Simulation summary

HSE06 gives Au₃Al₂GaSe₆ (space group C2/m) (remark: doubtful: it includes the strain energy of another functional's geometry) an enthalpy of mixing ΔH_mix from the R3̄m end members AuAlSe₂ and AuGaSe₂ of 1.033 meV atom⁻¹.
r²SCAN gives Ba₂RhVO₆ (space group Fm3̄m) a formation energy per atom of -2.51 eV per atom.
DD-RSH-CAM gives Al4AsSb3 (space group I-42m) a theoretical electronic band gap of 1.66 eV.
r²SCAN-L gives MoRhCu (space group Imm2) a formation energy per atom of -0.03 eV per atom.